Calculated properties

monoclinic ZrO2 (P21/c), Pt on Zr's site, net spin 1 μB at charge -1 and 0 μB at charge -2, in a metastable form at charge -2 / HISS (remark: one charge is never the lowest (negative U); the host also self-traps holes; such barriers missed their lab check, and real ones can be far lower) / classical thermal barrier for hole capture from the 1D configuration-coordinate model, starting charge state -2: 2.42 eV / Eb (Marcus), hole capture, q = -2: 1.87 eV